Calculated properties

Within r2SCAN, a Zn atom (bonded to 4 O; 2.78 Å from the defect) at interstitial H (charge +1; as a hydroxyl; nearest metals Ga at 2.3 Å, Zn at 2.5 Å, Zn at 2.6 Å, Ga at 2.6 Å and Zn at 2.8 Å) in amorphous InGaZnO4 (cooled at 270 K/ps) (remark: such values missed their lab check; a learned potential made the glass; includes a lasting rearrangement of the glass; the sign means little, as η is near 1) is found to have a C_Q(⁶⁷Zn) of 18.0 MHz and a quadrupolar asymmetry of 0.93.